Simulation summary

wurtzite GaN co-doped with Ca (12.5% of cation sites) and Zr (12.5% of cation sites), fully relaxed Ga₃₆Ca₆Zr₆N₄₈ supercell, one special quasi-random structure
functional: r2SCAN meta-GGA
remark: the same calculation in r2SCAN+rVV10 missed its lab check
ε∞ (E ⊥ c): 5.83
extraordinary component of the high-frequency dielectric tensor, E ∥ c: 5.98

antipolar Pbca-ZrO₂ with 6.25% of the host cations replaced by titanium, in-plane lattice fixed to the polar phase's (111) plane at +1% biaxial strain, most stable orientation of this phase, one Zr₃₀Ti₂O₆₄ special quasirandom structure
functional: DFT-LDA
remark: not checked against measurements
energy relative to the polar o-phase (Pca2_1) film: -4.4 meV per formula unit